First-principles data

Crystal & Symmetry & Case & Method & Remark & Result \\
\hline
K$_{2}$PbIn$_{2}$O$_{6}$ & No. 63 & - & r²SCAN & - & shallow-donor binding energy in the hydrogenic effective-mass approximation 98.5 meV; hydrogenic donor radius 8.6 Å; static relative permittivity ε$_{r}$ screening a point charge 8.7 \\
Ag2HgGeTe2S2 & P1 & (110) surface & r²SCAN & may be polar & surface energy γ 0.30 J/m^2 \\